Computed values

We ran r²SCAN on an O atom (bonded to 3 In and 1 Ga; 3.64 Å from the defect) at interstitial H (charge -1; as a hydroxyl; nearest metals In at 2.8 Å, In at 2.9 Å, Ga at 2.9 Å, In at 3.0 Å and In at 3.1 Å) in amorphous indium gallium oxide with an atomic In:Ga ratio of 2:1 (remark: such values missed their lab check; a learned potential made the glass; metals trap two of the electrons, and in HSE06 such forms are almost never as stable as charge +1; includes a lasting rearrangement of the glass) and found that its quadrupole coupling C_Q of ¹⁷O is -0.96 MHz and its field-gradient asymmetry η is 0.66.